{"compound": "trigonal MgTiTeO₆", "space_group": "P3̄1c, no. 163", "method": "NEVPT2", "energy of Ni²⁺'s ³T2 band [eV]": 0.72, "energy of Ni²⁺'s ³T1(F) band [eV]": 1.24, "energy of Ni²⁺'s ³T1(P) band [eV]": 2.96}